Computed values

Ag1 Br6 Cu1 Ir1 (space group R3, #146), +2.4% biaxial strain parallel to (0001) | optPBE-vdW (remark: doubtful: the smearing may have much effect on the result) | spin polarization P close to the Fermi level -36.44 % | largest atomic spin magnetic moment 0.288 μ_B